Computed values

Compound & System & Method & Remark & Elastic constant C44 [GPa] & Elastic constant C55 [GPa] & Elastic constant C66 [GPa] \\
\hline
vacancy-compensated Sc-doped Pca2₁ Hf$_{0.5}$Zr$_{0.5}$O$_{2}$, Sc on 6.25% of cation sites and vacancies on 1.56% of O sites & σ = 0, Hf$_{15}$Zr$_{15}$Sc$_{2}$O$_{63}$ SQS (one configuration), monodomain, direction 1 = longest axis, direction 3 = +P defined from the fluorite structure & LDA & not checked against measurements & 84 & 89 & 124 \\
ZrO$_{2}$:Ce (Pca2₁, Ce on 6.25% of cation sites) & single-domain (001) epitaxial film at +1% in-plane biaxial strain, single Zr$_{30}$Ce$_{2}$O$_{64}$ SQS, 1 ∥ long axis, 3 ∥ polarization defined relative to the fluorite phase & LDA & not checked against measurements & 82 & 82 & 114 \\
HfO$_{2}$:Si (Pca2₁, Si on 6.25% of cation sites) & single-domain (001) epitaxial film at -3% in-plane biaxial strain, single Hf$_{30}$Si$_{2}$O$_{64}$ SQS, 1 ∥ long axis, 3 ∥ polarization defined relative to the fluorite phase & LDA & not checked against measurements & 96 & 108 & 153 \\
vacancy-compensated Be-doped Pca2₁ HfO$_{2}$, Be on 3.12% of cation sites and vacancies on 1.56% of O sites & single-domain (001) epitaxial film at -2% in-plane biaxial strain, single Hf$_{31}$BeO$_{63}$ SQS, 1 ∥ long axis, 3 ∥ polarization defined relative to the fluorite phase & LDA & not checked against measurements & 90 & 97 & 145 \\
polar orthorhombic (Pca21) HfO2 with Sn on 6.25% of the cation sites & (111) film at -2% biaxial strain, one quasi-random Hf30Sn2O64 cell, single domain, axis 1 the long one and 3 along the polarization as counted from fluorite & LDA & not checked against measurements & 99 & 108 & 152 \\
ZrO$_{2}$ (polar orthorhombic, No. 29) doped with Lu and Ta on 6.25% and 6.25% of the cation sites respectively & σ = 0, Zr$_{28}$Lu$_{2}$Ta$_{2}$O$_{64}$ SQS (one configuration), monodomain, direction 1 = longest axis, direction 3 = +P defined from the fluorite structure & HSE06 & not checked against measurements & 88 & 81 & 120 \\
vacancy-compensated Ba-doped Pca2₁ Hf$_{0.5}$Zr$_{0.5}$O$_{2}$, Ba on 3.12% of cation sites and vacancies on 1.56% of O sites & single-domain (111) epitaxial film at -2% in-plane biaxial strain, single Zr$_{16}$Hf$_{15}$BaO$_{63}$ SQS, 1 ∥ long axis, 3 ∥ polarization defined relative to the fluorite phase & PBEsol & not checked against measurements & 86 & 90 & 121 \\
polar orthorhombic (Pca21) ZrO2 with La on 6.25% of the cation sites and H on 3.12% of the anion sites & stress-free, one quasi-random Zr30La2O62H2 cell, single domain, axis 1 the long one and 3 along the polarization as counted from fluorite & HSE06 & not checked against measurements & 86 & 74 & 108 \\